Calculated properties

Ti6GaAlC2 (P4/mmm) by PW91 → density of states N(E) averaged over approximately E_F ± 0.2 eV 0.593 states/eV per atom
C1 W1 Zr2 (No. 194) by DFT-PBE → density of states N(E) averaged over approximately E_F ± 0.2 eV 0.889 states/eV per atom
Fe2 Mn1 Ni1 (No. 156) by DFT-PBE (remark: doubtful) → density of states N(E) averaged over approximately E_F ± 0.2 eV 1.317 states/eV per atom, average electron speed at the Fermi level 2.469 10⁵ m/s, DOS spin polarization near E_F -7.69 %, maximum site-projected spin moment 1.955 μB, Drude plasma energy ħω_p averaged over directions 4.952 eV, intraband plasma frequency ω_p (E ∥ ab) 5.351 eV
TiSn2Se6 (C2/m), -1% uniaxial strain along [010] by PBE+D3(BJ) → density of states N(E) averaged over approximately E_F ± 0.2 eV 0.307 states/eV per atom, strain energy 0.685 meV atom⁻¹, longitudinal stress in uniaxial tension (+) or compression (−) -0.730 GPa
Mo1 N4 Zr3 (No. 65) by DFT-r2SCAN → density of states N(E) averaged over approximately E_F ± 0.2 eV 0.282 states/eV per atom
C3 Ge1 Ta4 (No. 215), in the Ti4GeC3 lattice by DFT-PBE → density of states N(E) averaged over approximately E_F ± 0.2 eV 0.373 states/eV per atom, stiffness matrix element C11 287.1 GPa, stiffness matrix element C12 182.5 GPa, stiffness matrix element C44 -30.36 GPa
bct tin (No. 139) by DFT-r2SCAN → density of states N(E) averaged over approximately E_F ± 0.2 eV 0.519 states/eV per atom, average electron speed at the Fermi level 15.96 10⁵ m/s
SnWTe4 (P2/m), at 4 GPa by rev-vdW-DF2 → density of states N(E) averaged over approximately E_F ± 0.2 eV 0.533 states/eV per atom
Pd2 Si4 Ti1 Zr1 (No. 6), +2% biaxial strain parallel to (100) by SCAN → density of states N(E) averaged over approximately E_F ± 0.2 eV 0.272 states/eV per atom
rutile-type palladium(II) fluoride (No. 136) by DFT-PBE → density of states N(E) averaged over approximately E_F ± 0.2 eV 0.776 states/eV per atom
HfMoN2 (P4/mmm) by DFT-PBE → density of states N(E) averaged over approximately E_F ± 0.2 eV 0.650 states/eV per atom, average electron speed at the Fermi level 4.875 10⁵ m/s
Hf2 Rh1 (No. 140) by optB88-vdW → density of states N(E) averaged over approximately E_F ± 0.2 eV 1.250 states/eV per atom
WReS3Te (P3m1) by PBE+D3(BJ) → density of states N(E) averaged over approximately E_F ± 0.2 eV 0.446 states/eV per atom, DOS spin polarization near E_F 5.42 %, maximum site-projected spin moment 0.232 μB
O6 Pb2 Ta1 Ti1 (No. 123), pressure: 12 GPa by DFT-PBE → density of states N(E) averaged over approximately E_F ± 0.2 eV 0.278 states/eV per atom, DOS spin polarization near E_F 4.73 %, maximum site-projected spin moment 0.099 μB
CoPtNi (P3m1) by PW91 → density of states N(E) averaged over approximately E_F ± 0.2 eV 1.141 states/eV per atom, average electron speed at the Fermi level 3.365 10⁵ m/s, DOS spin polarization near E_F -70.16 %, maximum site-projected spin moment 1.819 μB
Ag3 Co1 (No. 25), uniaxially strained by +3% along [100] by WC → density of states N(E) averaged over approximately E_F ± 0.2 eV 1.022 states/eV per atom, DOS spin polarization near E_F -74.31 %, maximum site-projected spin moment 1.684 μB
tungsten dioxide (No. 136), in the SnO2 lattice by WC → density of states N(E) averaged over approximately E_F ± 0.2 eV 0.921 states/eV per atom
Ba1 O6 Ti3 (No. 123) by PW91 → density of states N(E) averaged over approximately E_F ± 0.2 eV 0.340 states/eV per atom, DOS spin polarization near E_F 56.27 %, maximum site-projected spin moment 1.544 μB
Ag5CuSn2 (Pm), +3.38% shear strain between [001] and [010] by DFT-PBEsol → density of states N(E) averaged over approximately E_F ± 0.2 eV 0.263 states/eV per atom, strain energy 2.136 meV atom⁻¹, shear stress 1.186 GPa
N5 Nb3 Zr2 (No. 187), in the Ti2Nb3N5 lattice by DFT (LDA) → density of states N(E) averaged over approximately E_F ± 0.2 eV 0.304 states/eV per atom
Sr2TiVO6 (P4/mmm), +1.5% shear strain between [100] and [001] by DFT-PBEsol → density of states N(E) averaged over approximately E_F ± 0.2 eV 0.258 states/eV per atom, DOS spin polarization near E_F 34.93 %, maximum site-projected spin moment 0.499 μB, strain energy 0.932 meV atom⁻¹, shear stress 1.733 GPa
ZrCuSiAs (P4/nmm), +2% biaxial strain in the (001) plane by DFT-r2SCAN → density of states N(E) averaged over approximately E_F ± 0.2 eV 0.153 states/eV per atom, strain energy 9.650 meV atom⁻¹, average in-plane normal stress (+ tensile, − compressive) 4.738 GPa
InGaBi2 (P4/mmm) by DFT-PBE → density of states N(E) averaged over approximately E_F ± 0.2 eV 0.553 states/eV per atom, average electron speed at the Fermi level 9.375 10⁵ m/s
Nb1 Si4 Ta1 Ti2 (No. 47) by rSCAN → density of states N(E) averaged over approximately E_F ± 0.2 eV 0.462 states/eV per atom